Computed values

According to HSE06, the (010) surface of NaSO2Br (P21/m) (11.0 Å film) has a calculated energy gap of 2.4 eV.
According to PET-OMAD-S (machine-learned potential), ZrTi3Pt4Pd8 (I4/mmm) has a ΔE$_f$ of -0.8 eV per atom.
At the r²SCAN+D3(BJ) level, Sr2MgS3 (P-3m1) shows an electron band mass of 0.43 mₑ.
At the LDA level, Ta$_5$W$_6$Mo(001) surface (No. 71) (6.8 Å slab) shows an E$_{vac}$ − E$_F$ of 4.6 eV.
According to BEEF-vdW, LaY5As5P (Cm) (remark: doubtful: it includes the strain energy of another functional's geometry) has a mixing energy relative to LaY$_5$As$_6$ and LaY$_5$P$_6$ in the C2/m structure of 2.408 meV per atom.
According to LDA, $\mathrm{O_{i}}$ (q = 0) in NiCu$_5$In$_2$ (No. 123) (32-atom cell, chemical potentials of the pure elements) (remark: doubtful: it includes the strain energy of another functional's geometry) has an energy of formation of -1.6 eV.
At the HSE06 level, a thin film exposing the (001) face of Rh$_3$Ni$_4$ (~12 Å thick ({100} of the parent cubic lattice), outermost Rh replaced by Co) shows a calculated energy gap of 0.0 eV.
At the PBEsol level, Sc$_5$AsSe$_4$(100) surface (No. 71) (5.7 Å slab) shows an average nearest-neighbor distance ⟨d$_{NN}$⟩ of 2.625 Å, a geometric slab thickness excluding atomic radii of 4.142 Å and a minimum interatomic distance of 2.536 Å.
According to rMS-RPBEl, Hf2TiTe6 (R-3) (remark: doubtful: it includes the strain energy of another functional's geometry) has a ΔE$_f$ of -0.8 eV per atom.
According to WC, WCo$_4$Al(10-10) surface (No. 164) (12.0 Å slab) (remark: doubtful) has an E$_{vac}$ − E$_F$ of 4.3 eV.
According to HISS, the (100) surface of Fe2Co5Ge (Pbam) (12.2 Å film) has a density of electronic states g(E) within roughly 0.2 eV on either side of the Fermi level of 0.171 states/eV per atom, a spin polarization P close to the Fermi level of 19.89 % and a largest local magnetic moment (spin contribution) of 3.338 μB.
According to SCAN+rVV10, $\mathrm{Sn_{Cd}}$ (q = 0) in K$_2$CdSn (No. 63) (calculated in a cell of 32 atoms) (remark: doubtful: the moment doesn't fit the electron count, so bands are partly filled on this k-mesh) has a total magnetic moment per cell of 1.001 μB and a largest local magnetic moment (spin contribution) of 0.143 μB.
At the rVV10 level, a neutral S vacancy (site 3 of 8) in WMo2SnS8 (P3m1) (36-atom cell, from the pure elements) (remark: doubtful: a reported test of magnetic order or of stability may not show what is said of it) shows an energy of formation of -1.2 eV.
According to PBEsol, AuAlSe$_2$ (No. 12) has a K$_0$ of 67 GPa.
According to MACE-MPA-0 (machine-learned potential), $\mathrm{Pt_{Ni}}$ (q = 0) (next to 4 Fe, 3 Mn, 4 Ni and 1 Pt) in MnFe$_2$Pt$_2$Ni$_5$ (No. 12) (30-atom cell, chemical potentials of the pure elements) has an energy of formation of -0.3 eV.
At the PBEsol level, $\mathrm{Y_{Sr}}$ in SrMg$_2$Bi$_2$ (No. 2) (1 out of 5) shows a substitutional energy of 1.4 eV.